Simulation summary

## amorphous SiO2 with 4.1 OH per nm², surface O atom (bonded to Si, and to Si of the adsorbate; 0.5 Å below the adsorbate-free surface's top heavy atom; one of 3 alike) beside the adsorbed product of the step O-H* + (O)2SiCl2* → (O)3SiCl* + HCl (earlier: SiCl4 binds at O-H and loses Cl as HCl, then the grafted group loses Cl as HCl to another O-H), coverage 0.69 per nm²
PBEsol ΔSCF on r2SCAN+rVV10 geometries results
remark: its lab check passed, but had no case like this; one small patch, and a learned potential made the glass; the surface is metastable, as it has a lower form; the product may have lower forms
O 1s core ionization energy (relative to the vacuum level of the surface with no adsorbate, calibrated using one experimental peak): 538.27 eV
O 1s CLS relative to the substrate component: 0.10 eV

## Si(100)-(2×1) with every dimer capped by one OH and one H, the OH groups aligned on one side of the row, O atom (in CH4O2S, which has no bond to the surface; bonded to H and S; donating an H bond to O) of reacted MeSO3H (split into CH4O2S (with no bond to the surface) and O (on Si)), adsorbate coverage of 0.85 per nm²
r2SCAN ΔSCF on r2SCAN+rVV10 geometries results
remark: its lab check passed, but had no case like this; other products may be lower
O 1s core ionization energy (relative to the vacuum level of the surface with no adsorbate, calibrated using one experimental peak): 537.15 eV

## clean hexagonal La2O3(0001), surface O atom (bonded to 3 La; level with the surface's top heavy atom; one of 9 alike)
HSE06 ΔSCF on r2SCAN+rVV10 geometries results
remark: its lab check passed, but had no case like this; a little less sure, as it converged slowly
O 1s core-electron binding energy (CEBE) relative to vacuum after calibration to a single measured line: 533.07 eV

## β-Si3N4(0001) with 6.0 NH2 and 6.0 NH per nm², O atom (bonded to C and Hf; accepting an H bond from N; one of 4 alike) of intact adsorbed Hf(OMe)4, coverage 0.67 per nm²
HSE06 ΔSCF on r2SCAN+rVV10 geometries results
remark: its lab check passed, but had no case like this
O 1s core ionization energy (relative to the vacuum level of the surface with no adsorbate, calibrated using one experimental peak): 535.20 eV

## bare (0001) surface of α-Al2O3, surface O atom (bonded to H and 3 Al; donating an H bond to O; 0.1 Å below the adsorbate-free surface's top heavy atom) beside reacted acetic acid (split into C2H3O2 (on Al) and H (on O)), adsorbate coverage of 0.73 per nm²
PBEsol ΔSCF on r2SCAN+rVV10 geometries results
remark: other products may be lower
O 1s core ionization energy (relative to the vacuum level of the surface with no adsorbate, calibrated using one experimental peak): 537.28 eV
O 1s CLS relative to the substrate component: 1.82 eV

## (2×2) phase of fcc-site O on Ir(111) at 1/4 ML coverage, surface O atom (bonded to H and 2 Ir; donating an H bond to O; 0.4 Å above the adsorbate-free surface's top heavy atom) beside reacted CF3COOH (split into C2F3O2 (on Ir) and H (on O)), adsorbate coverage of 0.98 per nm²
PBEsol ΔSCF on r2SCAN+rVV10 geometries results
remark: its lab check passed, but had no case like this; other products may be lower
O 1s XPS peak position on a Fermi-referenced binding-energy scale calibrated with one measured line: 530.79 eV

## amorphous InGaZnO4 with 6.9 OH per nm², surface O atom (bonded to Zn and Ga, and to Al of the adsorbate; 0.6 Å below the adsorbate-free surface's top heavy atom) beside the adsorbed product of the step O-AlMe(OiPr)* + H2O → O-Al(OH)(OiPr)* + CH4 (earlier: AlMe2(OiPr) monomer binds at O-H and loses Me as CH4), coverage 0.86 per nm²
r2SCAN ΔSCF on r2SCAN+rVV10 geometries results
remark: its lab check passed, but had no case like this; one small patch, and a learned potential made the glass; the surface is metastable, as it has a lower form; the product may have lower forms
O 1s core ionization energy (relative to the vacuum level of the surface with no adsorbate, calibrated using one experimental peak): 535.12 eV
O 1s CLS relative to the substrate component: 0.58 eV
O 1s BE shift from the substrate line (initial-state part only): -0.23 eV
final-state (screening) contribution to the O 1s binding energy shift from the substrate line: 0.81 eV

## hydroxylated (010) face of beta-Ga2O3 bearing 5.8 terminal and 5.8 bridging OH groups per square nanometer, surface O atom (bonded to 2 Ga, and to Hf of the adsorbate; 1.7 Å below the adsorbate-free surface's top heavy atom) beside the adsorbed product of the step O-H* + Hf(NMe2)4 → O-Hf(NMe2)3* + HNMe2, adsorbate coverage of 0.73 per nm²
HSE06 ΔSCF on r2SCAN+rVV10 geometries results
remark: its lab check passed, but had no case like this; the product may have lower forms
O 1s core ionization energy (relative to the vacuum level of the surface with no adsorbate, calibrated using one experimental peak): 535.09 eV
O 1s CLS relative to the substrate component: -0.66 eV

## bare (0001)-oriented ruthenium surface, O atom (in CO; bonded to C) of the adsorbed product of the step Ni(CO)4 → Ni(CO)3* + CO*, adsorbate coverage of 0.99 per nm²
r2SCAN ΔSCF on r2SCAN+rVV10 geometries results
remark: its lab check passed, but had no case like this; the product may have lower forms
O 1s XPS peak position on a Fermi-referenced binding-energy scale calibrated with one measured line: 531.68 eV

## Mo(110), with half a layer of O in threefold hollows (2×1), O atom (in OH; bonded to H, and to 3 Mo of the surface) of the adsorbed product of the step H2O → OH* + H* (H2O dissociates at a bond to H), coverage 0.89 per nm²
PBEsol ΔSCF on r2SCAN+rVV10 geometries results
remark: the product may have lower forms
O 1s XPS peak position on a Fermi-referenced binding-energy scale calibrated with one measured line: 532.26 eV

## clean RuAl(110) surface, O atom (in C3H9OSi; bonded to Si, and to 2 Al and Ru of the surface) of reacted SiMe3(OMe) (split into C3H9OSi (on Al and Ru) and CH3 (on Al and Ru)), adsorbate coverage of 1.00 per nm²
RPBE ΔSCF on r2SCAN+rVV10 geometries results
remark: its lab check passed, but had no case like this; other products may be lower
O 1s XPS peak position on a Fermi-referenced binding-energy scale calibrated with one measured line: 531.30 eV

## monoclinic HfO2(010) sandwiched between TiN(001) electrodes, O atom (bonded to 3 Hf at 2.07 to 2.16 Å; 2.0 Å from the defect's centre; 3.6 Å into the monoclinic HfO2(010) from the electrode's outer plane) at an O vacancy (2.0 Å into the monoclinic HfO2(010) from the electrode's outer plane) in a stack
LAK ΔSCF on r2SCAN geometries results
remark: atoms' shifts narrowly missed their lab check; one small model of the interface; the stack has a lower, rebuilt form; the oxide's binding energies are probably too high
Fermi-level-referenced O 1s binding energy (calibrated with one measured line): 531.02 eV